Co-Cu compound CoCu (P-6m2), neutral Cu-on-Co antisite, 36 atoms/cell by PBEsol => average outward breathing displacement of the defect's nearest neighbours 0.014 Å, largest displacement of a host atom 0.028 Å
TiVTe4 (P2/m), sheet, 1 layer by PBE+D3(BJ) => electronic DOS in a window of about ±0.2 eV centered on the Fermi energy 0.557 states/eV per atom, spin polarization around the Fermi energy 30.02 %, maximum atom-resolved spin moment 1.282 Bohr magnetons
Ir-Al compound IrAl, thin film exposing the (110) face, ≈11-Å-thick layer by LDA (VWN) => electronic DOS in a window of about ±0.2 eV centered on the Fermi energy 0.326 states/eV per atom
ScSbSe2Te (R3m), isolated sheet, layer number N = 1 by HSE06 => calculated energy band gap 1.67 eV
beta-mercury(II) sulfide (F-43m), (110)-oriented surface, 4.2 Å thick layer by PBEsol => γ_surf 0.20 J/m²
wurtzite BeO (P63mc), (11-20) surface, 13.5 Å film by Tersoff (force field) => γ_surf 0.87 J/m²
tantalum molybdenum carbide (TaMoC2) (P-6m2) by PBEsol => electronic DOS in a window of about ±0.4 eV centered on the Fermi energy 0.476 states/eV per atom
In2GeSiO7 (Cm) by PBE => electron effective mass 0.29 m_e
Fe-Pt-Ni compound FePtNi6 (P4/mmm) by PBEsol => unit-cell parameter a 3.551 Å, unit-cell edge length c 7.062 Å
ordered In0.5Al0.5N (Pna21), (100)-oriented surface, 8.6 Å thick layer by LDA => electron affinity 4.46 eV
TaSi3C2Ge2 (Pm) by LDA => electronic DOS in a window of about ±0.4 eV centered on the Fermi energy 0.213 states/eV per atom
zinc silicon diarsenide (R3m), Ga dopant on a Zn site, 1 out of 7 by PBE => substitution energy -0.13 eV